DFT results

Formula	Symmetry	Case	Method	Ionization potential [eV]
SrTl2O2	R-3m	sheet, 3 layers	HISS	5.71
monoclinic CaLaAgTe3 (calcium lanthanum silver telluride)	#11	(001) facet, 9.5 Å film	HSE06	5.34
monoclinic Y2PbTe4 (yttrium lead telluride)	#12	(001) facet, 6.8 Å film	PBEsol	5.48
monoclinic ordered Ge0.8Si0.2	#12	(100) facet, 17.2 Å film, hydrogen-capped	rev-vdW-DF2	4.58